At the r2SCAN meta-GGA level, V2Ni9Ag in P4/mmm shows a shear modulus of 98.8 GPa, a Young's modulus of elasticity of 257 GPa, a Poisson coefficient of 0.30, a D_calc of 9.08 g/cm3, a K of 217 GPa and a universal anisotropy index A^U of 0.60.
At the r²SCAN+rVV10 shifted to the HSE06 gap level, C9H14Cl6N2O4 in P2_1 shows a photon energy at which the direct absorption coefficient reaches 1 μm⁻¹ of 5.76 eV, a calculated blueshift of the absorption onset from the bandgap of 0.11 eV, a photon energy at which the direct absorption coefficient reaches 10 μm⁻¹ of 6.47 eV, a 589 nm absorption coefficient due to k-conserving transitions of 0.00 per μm and a theoretical maximum power conversion efficiency of a 0.5 μm thick solar cell from direct absorption of 0.0 %.
According to r²SCAN+rVV10 shifted to the HSE06 gap, C12H18Cl2N2PdS in P-1 has a refractive index (589 nm, 39° from c) of 1.76, a refractive index for 589 nm light polarised at an angle of 43° to the a-axis of 1.86 and a refractive index at 589 nm in a direction 41° from the b axis of 1.92.
According to r²SCAN+rVV10, KBeInI4 in P2_1/m has a formation energy from the elements of -0.91 eV/atom.
According to r2SCAN meta-GGA, Cu9Ti2O6(B2O5)2(BO3)2 in P-1 has a calculated minimum direct band gap of 1.28 eV.
According to r²SCAN+rVV10, Tl4Ce3NpS8 in R-3m has a number of 6d electrons per neptunium atom in filled states of 1.9, a number of 5f electrons per neptunium atom in filled states of 4.2, a barycentre of the filled part of the Np 5f band referenced to the valence band edge Ev of -0.78 eV, a number of 3p electrons per sulfur atom in filled states of 4.6 and a barycentre of the filled part of the S 3p band referenced to the valence band edge Ev of -3.24 eV.
According to r2SCAN meta-GGA, V4NiRu5 in P4/mmm has a (ρλ)_max (worst transport axis) of 26.8 ×10⁻¹⁶ Ω m² and a spin polarization of the current of 6 %.
According to r²SCAN shifted to the HSE06 gap, Gd(CN2)Cl in P2_1/m has a long-wavelength limit of the optical refractive index n∞ of 2.05, a high-frequency dielectric constant of 4.21, a real refractive index (589 nm) of 2.09, a long-wavelength Δn of 0.409, a birefringence (λ = 589 nm) of 0.443 and an Abbe coefficient of 35.